1. zirconium silicide Zr3Si in P42/n, tetragonal: DFT-r2SCAN computed E_gap 0.00 eV [measured: band gap = 0 eV (Ti3P type, a metal, no gap)]
2. Y8Ge3Te4Se in R-3m: r2SCAN+rVV10 E_form -1.57 eV/atom